Simulation summary

Calculations on Zn<sub>4</sub>CdS<sub>2</sub>Se<sub>3</sub> in R3m, No. 160 with r²SCAN yield a formation energy of -0.9 eV per atom.
With DFT-LDA, we obtain for Ru<sub>3</sub>YbB<sub>2</sub> in P6/mmm, No. 191 (remark: doubtful: the average over energy may be far from the value at the Fermi level itself, and can even change the other way) a density of states within about 0.2 eV of the Fermi level of 1.635 states/eV per atom.